Simulation summary

Mg₂Zn₂Se₃Te (P3m1); PBE; CBM effective mass 0.13 m_0
KLiNb₂O₆ (R3), -3% biaxial strain parallel to (0001); PBE (remark: doubtful); CBM effective mass 2.51 m_0
Mg2SiO4 (Fd-3m); AM05; CBM effective mass 0.38 m_0
CaBi₂SnO₆ (R3̄), +1.5% biaxial strain parallel to (0001); PBE+D3(BJ); CBM effective mass 0.57 m_0
MoSSe, sheet; PBE; CBM effective mass 0.52 m_0
chalcopyrite BeSiN2 (I-42d), -0.8% uniaxial strain along [001]; PBE; CBM effective mass 0.36 m_0
Mo₂SSe₃ (Imm2); r²SCAN+D3(BJ); CBM effective mass 0.65 m_0
wurtzite-derived ZnSiN₂, +1% equibiaxial strain in (001), other strain components zero; r2SCAN; CBM effective mass 0.33 m_0